First-principles data

We ran PBEsol on HSE06 geometries on a B substitutional on C complexed with a P substitutional on Si (B_C–P_Si) in 4H-carborundum (4H polytype, charge +1, spin 1/2, on the quasi-cubic site of C and the quasi-cubic site of Si, about C1 symmetry) and found that its combined contribution of all boron atoms to the net spin magnetisation is 0.21 electrons, its combined contribution of all carbon atoms to the net spin magnetisation is 0.62 electrons, its combined contribution of all phosphorus atoms to the net spin magnetisation is 0.01 electrons and its combined contribution of all silicon atoms to the net spin magnetisation is 0.16 electrons.
We ran r2SCAN on HSE06 geometries on a Be substitutional on B complexed with a C substitutional on N (Be_B–C_N) in zinc-blende boron nitride (charge -1, spin 1/2, about C3v symmetry) and found that its combined contribution of all boron atoms to the net spin magnetisation is 0.03 electrons, its combined contribution of all beryllium atoms to the net spin magnetisation is 0.14 electrons, its combined contribution of all carbon atoms to the net spin magnetisation is 0.56 electrons and its combined contribution of all nitrogen atoms to the net spin magnetisation is 0.28 electrons.